First-principles data

At the HSE06+SOC level, conduction electrons in SrPt4As6 (strontium platinum arsenide) (C2/c, #15) shows a S (900 K, doping 1e+18 cm⁻³) of -115 μV/K, a S (900 K, doping 1e+19 cm⁻³) of -285 μV/K, a S (900 K, doping 1e+20 cm⁻³) of -177 μV/K and a S (900 K, doping 1e+21 cm⁻³) of -54 μV/K.
According to r2SCAN+SOC, hole carriers in hexagonal ZnS has a S (900 K, doping 1e+20 cm⁻³) of 336 μV/K and a S (900 K, doping 1e+21 cm⁻³) of 157 μV/K.
According to r2SCAN+SOC, hole carriers in Ga2Se2S (Cc, #9) has a S (900 K, doping 1e+18 cm⁻³) of 717 μV/K, a S (900 K, doping 1e+19 cm⁻³) of 519 μV/K, a S (900 K, doping 1e+20 cm⁻³) of 324 μV/K and a S (900 K, doping 1e+21 cm⁻³) of 145 μV/K.
At the HSE06+SOC level, conduction electrons in Cs2Hg3Sn2S8 (cesium mercury tin sulfide) (P-1, #2) shows a S (900 K, doping 1e+18 cm⁻³) of -505 μV/K, a S (900 K, doping 1e+19 cm⁻³) of -310 μV/K and a S (900 K, doping 1e+20 cm⁻³) of -137 μV/K.